Computed values

At the HSE06 level, an As-for-O substitution in rock-salt MgO shows a nearest-neighbour As–Mg distance, charge state +1 of 2.36 angstrom, a magnitude of the As displacement from its lattice site for defect charge +1 of 0.00 angstrom, a nearest-neighbour As–Mg distance, charge state 0 of 2.33 angstrom and a magnitude of the As displacement from its lattice site for defect charge 0 of 0.01 angstrom.